Simulation summary

formula	space group	case	method	remark	result
RuSi	Pm-3m	in shear on (123) along [11-1], other stresses relaxed	RPBE	the same calculation in r2SCAN missed its lab check; in r2SCAN an instability sets in before the peak	ideal shear strength (first maximum of the true stress) 16.4 GPa
reaction Al(C2H5)3* → Al(C2H5)2* + C2H5* on Al-terminated γ-TiAl(110) precovered with 6.6 I per nm²	-	surface cell area 1.37 nm²	harmonic transition-state theory on r²SCAN+rVV10//rev-vdW-DF2	the same calculation in rev-vdW-DF2 missed its lab check on clean surfaces' barriers; the surface itself rearranges; may include a further rebuilding of the surface; only an estimate, as no saddle converged; the slab's lower magnetic state isn't used; may be too fast, as any rise to the separated fragments isn't counted	log10 of the forward rate constant in s⁻¹ at 200 °C -5.7; log10 of the forward rate constant in s⁻¹ at 300 °C -2.9; log10 of the forward rate constant in s⁻¹ at 400 °C -0.9; log10 of the reactive sticking coefficient at 300 °C, neglecting site blocking by the layer -14.2
Ru-site Cu in the Σ5 (210)/[001] symmetric tilt GB of RuAl with the CsCl structure	-	solute coverage 0.84 atoms/nm²	LAK + Landauer transport	the same calculation in r2SCAN missed its lab check on pure metals' clean boundaries; the solute hardly binds there; the solute's site lies off the boundary plane; may not be converged	solute-induced increase in specific grain boundary resistance 0.15 fΩ m²; resistance-area product 2.10 fΩ m²; average probability of electron reflection 73.6 %; ballistic Landauer conductance per unit area 0.3508 ×10¹⁵ S/m²
hydroxylated (1̄11) surface of monoclinic HfO₂ with 2.3 terminal OH/nm² and 2.3 bridging OH/nm²	-	band of the wag of CH2 bonded to C and Si (mixed with the rock of CH3 bonded to C; one mode per cell) at the reacting site after the step O-H* + Si(nPr)Cl3 → O-Si(nPr)Cl2* + HCl, cell area 1.3 nm²	r²SCAN+rVV10	such values missed their lab check in r2SCAN+rVV10; the product may have lower forms	ω_harm 1215 cm^-1; harmonic wavenumber ν̃ of the deuterated analogue (D instead of H) 1000 cm^-1